Calculated properties

optB88-vdW//rev-vdW-DF2 gives the reaction cyclo[CH(O)CHCHCHCH]* + O* → cyclo[CCHCH(O)CHCH]* + OH* on Ir(211) (remark: the same calculation in rev-vdW-DF2 missed its lab check; a much lower path may exist) an activation barrier with respect to the separately adsorbed reactants of 2.17 eV.
rev-vdW-DF2 predicts that the reaction RhF* + H* → Rh* + HF* on Rh(111) (remark: this method missed its lab check; the saddle is only one stage's, and another may be higher; DFT didn't follow the whole path) has an activation barrier with respect to the separately adsorbed reactants of 1.01 eV.
r²SCAN+rVV10//rev-vdW-DF2 predicts that the elementary step CH₃C(C)CC(CH₂)CH₂* + O* → CH₃C(C)CC(CH)CH₂* + OH* on Ru(101̄5) (remark: the same calculation in rev-vdW-DF2 missed its lab check) has an activation barrier with respect to the separately adsorbed reactants of 1.63 eV.
r²SCAN+rVV10//rev-vdW-DF2 gives the surface reaction WBr₅* + SiCl₃* ⟶ WBr₄* + SiBrCl₃* on the Si-terminated tetragonal WSi₂(112) slab (remark: the same calculation in rev-vdW-DF2 missed its lab check; further bonds break past the saddle) an activation barrier with respect to the separately adsorbed reactants of 1.32 eV.
RPBE//rev-vdW-DF2 gives the reaction Ti(CH3)Cl3* + H* → TiCl3* + CH4* on Al-terminated γ-TiAl(110) (remark: a much lower path may exist) an activation barrier with respect to the separately adsorbed reactants of 1.28 eV.
RPBE//rev-vdW-DF2 predicts that the reaction SiCH3* + H* → CH4* + Si* on Si-terminated hexagonal MoSi2(10-11) has an activation barrier with respect to the separately adsorbed reactants of 2.09 eV.
r²SCAN+rVV10//rev-vdW-DF2 gives the surface reaction Rh(CH₂CHCH₂)₃(ads) + H(ads) → Rh(CH₂CHCH₂)₂(ads) + CH₃CHCH₂(ads) on the Si-terminated (011) surface of MnP-type RhSi (lattice parameters b < a < c) (remark: the same calculation in rev-vdW-DF2 missed its lab check; the saddle is only one stage's, and another may be higher; the barrier may be too low, as DFT didn't follow the whole path; DFT didn't follow the whole path) an activation barrier with respect to the separately adsorbed reactants of 1.14 eV.
rev-vdW-DF2 gives the reaction CH3NCH2* + O* → CH3NCH* + OH* on Cu(111) (remark: this method missed its lab check; a lower minimum lies just before the saddle) an activation barrier with respect to the separately adsorbed reactants of 0.76 eV.